Computed values

We ran DFT-PBEsol on RuNi5 (space group Pmmn) and found that its total magnetic moment per atom is 0.43 μB per atom.
When Mg3ZnAl3 (space group P63/m) is calculated with PET-MAD-S 1.6 (machine-learned potential), the bulk modulus is 54 GPa.
When a Zn atom occupying an Au lattice site (site 4 of 4) in Ba₂Au₅As₃ (space group No. 21) (1 in 15) is calculated with optB88-vdW (remark: doubtful: it includes the strain energy of another functional's geometry), the substitution energy E_sub is -0.16 eV.
When the (11-20) surface of Y3C (space group R-3m) (3.5 Å film) is calculated with DFT-r2SCAN, the E_vac − EF is 2.51 eV.
When the (010) surface of K2BaCd2Te4 (space group C2/m) (9.2 Å film) is calculated with PBEsol+D3(BJ), the ionization potential is 3.64 eV.
We ran DFT-PBEsol on the (101̄1) face of hcp nickel (space group No. 194) (3.7 Å film) and found that its density of electronic states g(E) within roughly 0.2 eV on either side of the Fermi level is 2.067 states/eV per atom, its spin polarization near EF is -82.80 % and its max. atomic spin moment ms is 0.770 μ_B.
When a neutral I vacancy (2-fold site) in Zr6CI12 (space group R-3) (38-atom cell, from the pure elements) is calculated with DFT-PBEsol, the defect formation energy is 3.07 eV.
When Ti₃SnO₈ (space group No. 3) is calculated with DFT-PBEsol, the volume is 10.6 A^3/atom.
When Ni₂Au₃CuSn₆ (space group No. 162) is calculated with SevenNet-0 (machine-learned potential) (remark: without LO-TO splitting), the ω_max(Γ) is 203 cm-1.
We ran r2SCANh on neutral antisite Mo on the Cr sublattice in CrMoF₆ (space group No. 148) (32-atom cell) and found that its max. atomic spin moment ms is 2.937 μ_B.
When ScMn2Ga4 (space group I4/mmm) is calculated with MACE-MPA-0 (machine-learned potential), the ΔEf is -0.35 eV atom⁻¹.
When Ca₂Pd₆Ge₃ (space group No. 189) is calculated with WC, the density of electronic states g(E) within roughly 0.4 eV on either side of the Fermi level is 0.477 states/eV per atom.
When a Hf atom occupying a Zr lattice site (site 1 of 2) in Zr₂NbMo₃N₆ (space group No. 149) (1 in 6) is calculated with TPSS, the density of electronic states g(E) within roughly 0.4 eV on either side of the Fermi level is 0.388 states/eV per atom.
When ordered CoAl₀.₅Ga₁.₅ (space group No. 224) is calculated with DFT-PBEsol, the theoretical Eg is 0.00 eV.
We ran DFT-PBEsol on a neutral H interstitial in LiAs (space group P21/c) (32-atom cell) and found that its displacement d_max of the most displaced host atom is 0.326 Å.
We ran DFT-r2SCAN on Nb substituting for Ta in Ti3Ta2C4 (space group C2/m) (1 in 6) and found that its density of electronic states g(E) within roughly 0.4 eV on either side of the Fermi level is 0.321 states/eV per atom.
We ran DFT-HSE06 on a Mn atom occupying a Si lattice site in lutetium orthosilicate (space group No. 14) (1 in 4) and found that its a-axis lattice constant is 9.098 Å, its lattice parameter b is 6.688 Å, its cell parameter along the c axis is 6.669 Å, its ⟨d⟩ from the doped site to its 4 NNs is 1.761 Å and its per-atom volume change ΔV/V0 is 1.811 %.
We ran rVV10 on ordered Ga₇.₅Al₄.₅Se₆S₅P (space group No. 8) (far pair) and found that its pairwise interaction energy ΔE_int (positive = repulsive) is -0.132 eV.
When a Cl atom occupying an O lattice site in BaMnCO₃F₂ (space group No. 176) (1 in 18) is calculated with r2SCAN+rVV10, the net spin magnetic moment per cell is 29 μ_B and the max. atomic spin moment ms is 4.315 μ_B.
We ran PET-OMat-S (machine-learned potential) on a neutral H interstitial in Hf10PtSb5 (space group C2) (32-atom cell, from the pure elements) and found that its defect formation energy is -0.68 eV.
We ran DFT-PBEsol on the (112̄0) face of zinc metasilicate ilmenite (7.1 Å film) and found that its E_vac − E_CBM is 4.15 eV.
When Cl substituting for Te in Cd2SeTe (space group P3m1) (1 in 9) is calculated with DFT-r2SCAN, the substitution energy E_sub is 0.04 eV.
We ran HSEsol on the (112̄0) face of CaMg₂AsSb (space group No. 156) (9.0 Å film) and found that its theoretical Eg is 1.69 eV.
When a Sn atom occupying a Bi lattice site in Cs₂LiBi (space group No. 63) (1 in 8) is calculated with DFT-r2SCAN, the substitution energy E_sub is 1.57 eV.
We ran DFT (LDA) on a Bi atom occupying an As lattice site in zinc blende boron monoarsenide (1 in 27) (remark: doubtful: it includes the strain energy of another functional's geometry) and found that its substitution energy E_sub is 2.44 eV.
When a Si atom occupying a Ga lattice site in ordered AgGa₀.₅Al₀.₅O₂ (space group No. 82) (1 in 4) is calculated with DFT-HSE06 (remark: doubtful: it includes the strain energy of another functional's geometry), the substitution energy E_sub is -2.56 eV.
We ran DFT-PBEsol on Y4Au3Al (space group Pmm2) and found that its density of electronic states g(E) within roughly 0.4 eV on either side of the Fermi level is 0.845 states/eV per atom.
When neutral antisite Fe on the Ca sublattice in CaFeTaO₅ (space group No. 15) (32-atom cell) is calculated with DFT-PBEsol, the net spin magnetic moment per cell is 4.002 μ_B and the max. atomic spin moment ms is 3.812 μ_B.
We ran DFT-HSE06 on CaPb₃Ge₂O₈ (space group No. 5) and found that its highest zone-center phonon frequency of the computed cell is 781.9 cm-1.
We ran PBEsol+DMFT on Cd₄FeOSe₄ (space group No. 82) and found that its largest long-lived d-shell local moment in the paramagnetic state is 3.434 μ_B and its maximum equal-time d-shell moment is 3.493 μ_B.
We ran r2SCAN+rVV10 on Ti5Si3 (space group P63/mcm) and found that its density of electronic states g(E) within roughly 0.4 eV on either side of the Fermi level is 0.638 states/eV per atom.
When the (110) face of MgRuIrGe (space group No. 216) (6.4 Å film) is calculated with DFT-r2SCAN, the E_vac − EF is 4.38 eV.